Computed values

compound & symmetry & method & result \\
\hline
BaRh2Sn & Pmmn & r²SCAN & mean ε2 over 800–2500 nm (interband only, no Drude term) 25 \\
tetragonal As1 Mn1 Ni14 & P4/mmm, no. 123 & r²SCAN & principal EFG component V$_{zz}$ at the Mn site -1.13 ×10²¹ V/m²; Mn quadrupolar asymmetry parameter η$_Q$ 0.00; magnitude of e²qQ/h at the Mn site 9.03 MHz; highest ν$_{NQR}$(Mn) 2.71 MHz; principal EFG component V$_{zz}$ at the As site -0.45 ×10²¹ V/m²; As quadrupolar asymmetry parameter η$_Q$ 0.00 \\